{"formula": "Pb3S4Sn", "sg": "Pmn21, No. 31", "case": "neutral tin antisite on the lead site (site 1 of 2), 32-atom cell", "xc": "GW (G₀W₀@r2SCAN)", "calculated widest gap near the Fermi level [eV]": 1.028, "calculated gap between filled and empty levels [eV]": 1.028}
{"formula": "HfTi2Si2", "sg": "P4/mbm", "case": "(101) surface, 6.0 Å film", "xc": "r2SCAN+SOC", "remark": "doubtful: it includes the strain energy of another functional's geometry", "surface energy [J/m²]": 2.44}
{"formula": "BaInMgPt2", "sg": "I-4m2, No. 119", "xc": "r²SCAN", "density of states within about 0.4 eV of the Fermi level [states/eV per atom]": 0.455}
{"formula": "CdI2", "case": "2D sheet", "xc": "optPBE-vdW", "ionization potential [eV]": 6.55}
{"formula": "Al6NiTi3", "sg": "Amm2, No. 38", "xc": "MEAM (force field)", "remark": "doubtful: the cell and its end members may not have kept one structure", "energy of mixing from Ti2Al3 and Ni2Al3 in the I4/mmm structure [meV/atom]": 21.65}
{"formula": "Na2SO3", "sg": "P-3", "case": "N substituting for O, 1 in 18", "xc": "HISS", "remark": "doubtful", "calculated widest gap near the Fermi level [eV]": 3.360}
{"formula": "AsFe2PSr", "sg": "I4mm, No. 107", "case": "tin substitutional on arsenic, 1 in 5", "xc": "WC", "remark": "doubtful: it includes the strain energy of another functional's geometry", "substitution energy [eV]": 1.66}
{"formula": "In5GaAs2Sb4", "sg": "Pm", "case": "neutral In vacancy (site 2 of 5), 24-atom cell", "xc": "GGA-PBEsol", "density of states within about 0.4 eV of the Fermi level [states/eV per atom]": 0.454}